DFT results

MgZnO2 in P3m1, P3m1 order with 50% unlike pairs; PBEsol+D3; energy per atom referenced to the P3m1-ordered phase with 17% unlike pairs -3.901 meV per atom